Simulation summary

Crystal & Symmetry & Method & Computed band gap [eV] \\
\hline
TaNiB & Cmcm & r²SCAN & 0.00 \\